{"compound": "MgHf2O5", "space_group": "Cmcm", "method": "r²SCAN", "vibrational free energy (50 K) [meV/atom]": 67, "vibrational free energy (100 K) [meV/atom]": 66, "vibrational free energy (200 K) [meV/atom]": 57, "vibrational free energy (298 K) [meV/atom]": 41, "vibrational free energy (600 K) [meV/atom]": -45, "vibrational free energy (1000 K) [meV/atom]": -214}